PBEsol+D3(BJ) gives MgCdTe2 [P3m1] (at 8 GPa) a calculated smallest direct gap of 1.739 eV.
LDA+SOC gives PtPdZn2 [Pmmm] a density of states at the Fermi level of 0.200 states/eV per atom and a mean Fermi velocity of 10.52 10⁵ m/s.